Formula	Space group	Case	Method	Result
monoclinic hafnium oxide	P2_1/c	(N_O–Ca_Hf) defect complex, charge 0, spin 1/2, on the O site with 3 Hf at a mean 2.08 Å, about C1 symmetry, nucleus: O with 4 Hf at 2.15 to 2.27 Å, 3.6 Å from the atom with the most spin	PBEsol on HSE06 geometries	isotropic ¹⁷O hyperfine coupling a -3.17 MHz; axial ¹⁷O hyperfine coupling b (A∥ = a + 2b) -1.29 MHz; quadrupole coupling eQVzz/h of ¹⁷O -0.79 MHz; net spin on the atom (in its Voronoi cell) 0.007 electrons
alpha-Al2O3	R-3c	F on O's site next to Zn on Al's site, charge +1, spin 1/2, about C1 symmetry, nucleus: O with 3 Al at 1.84 to 1.95 Å and 1 Zn at 1.91 Å, 2.78 Å from the atom with the most spin	PBEsol on HSE06 geometries	isotropic ¹⁷O hyperfine coupling a -4.84 MHz; axial ¹⁷O hyperfine coupling b (A∥ = a + 2b) -8.49 MHz; quadrupole coupling eQVzz/h of ¹⁷O 2.74 MHz; net spin on the atom (in its Voronoi cell) 0.050 electrons
monoclinic zirconia	P2_1/c	(Nb_Zr–Ga_Zr) defect complex, charge -1, spin 1/2, about C1 symmetry, nucleus: O with 1 Nb at 1.99 Å, 1 Zr at 2.03 Å and 1 Ga at 2.09 Å, 1.99 Å from the atom with the most spin	PBEsol on HSE06 geometries	isotropic ¹⁷O hyperfine coupling a 4.09 MHz; axial ¹⁷O hyperfine coupling b (A∥ = a + 2b) -2.24 MHz; quadrupole coupling eQVzz/h of ¹⁷O 0.95 MHz; net spin on the atom (in its Voronoi cell) 0.023 electrons
HfZrO4	Pc	N on O's site next to Y on Zr's site, polar orthorhombic phase, Hf and Zr in alternate (001) planes, charge +3, spin 1/2, on the O site with 1 Hf and 2 Zr at a mean 2.11 Å, about C1 symmetry, nucleus: O with 2 Hf at 2.13 to 2.23 Å and 2 Zr at 2.15 to 2.36 Å, 2.54 Å from the atom with the most spin	DD-PBE0 on HSE06 geometries	isotropic ¹⁷O hyperfine coupling a -5.07 MHz; axial ¹⁷O hyperfine coupling b (A∥ = a + 2b) -3.17 MHz; quadrupole coupling eQVzz/h of ¹⁷O -1.21 MHz; net spin on the atom (in its Voronoi cell) 0.018 electrons
bixbyite In2O3	Ia-3	Ir on In's site, charge +2, spin 1, on the In site with 6 O at a mean 2.18 Å, about Ci symmetry, nucleus: O with 4 In at 2.10 to 2.28 Å, 4.01 Å from the atom with the most spin, mean of 2 alike	DFT-HSE06	isotropic ¹⁷O hyperfine coupling a -3.62 MHz; axial ¹⁷O hyperfine coupling b (A∥ = a + 2b) -1.25 MHz; quadrupole coupling eQVzz/h of ¹⁷O -1.56 MHz; field-gradient asymmetry η 0.26; net spin on the atom (in its Voronoi cell) 0.026 electrons; net s spin on the atom (in its PAW sphere) 0.001 electrons